Q: What does hybrid DFT (HSE06) give for Lu3GaAlN5 in I4mm (on the lattice of Sc3GaAlN5) (remark: doubtful)?
A: The calculated band gap Eg is 0.64 eV.

Q: What does hybrid DFT (HSE06) give for InGa2AlP4 in Cm?
A: The calculated band gap Eg is 2.17 eV.

Task: estimate the SCAN+rVV10 result for Sc2GeSb2Te7 in P-3m1 (+2% biaxial strain in the (0001) plane).
Answer: calculated band gap Eg 0.52 eV

Task: estimate the hybrid DFT (HSE06) result for CsCdTlCl6 in P312 (+1.5% isotropic strain within the (0001) plane).
Answer: calculated band gap Eg 3.41 eV

Task: estimate the HISS result for Mn3InC in Pm-3m.
Answer: calculated band gap Eg 0.00 eV

Q: What does hybrid DFT (HSE06) give for Ca3BAsO3 in P6_3/mmc?
A: The calculated band gap Eg is 3.06 eV.

Q: What does B1WC give for NaLiAgSb in F-43m?
A: The calculated band gap Eg is 0.78 eV.

Task: estimate the DFT-PBEsol result for CuBC4N4 in P-43m (-4.5% uniaxial strain along [001]).
Answer: calculated band gap Eg 3.24 eV

Q: What does r2SCAN+rVV10 give for VTi2SiC4 in P3m1 (-1.5% [11-20] uniaxial strain)?
A: The calculated band gap Eg is 0.00 eV.

Q: What does hybrid DFT (HSE06) give for HgPb3Se4 in P-43m?
A: The calculated band gap Eg is 0.25 eV.

Q: What does MN12-SX give for InGa5P6 in R3?
A: The calculated band gap Eg is 1.95 eV.

Task: estimate the vdW-DF3-opt2 result for wurtzite boron monophosphide (+1.6% [11-20] uniaxial strain).
Answer: calculated band gap Eg 0.88 eV
In the lab, unstrained BP (adamantine, F-43m) shows a band gap of 2.0 eV (300 K).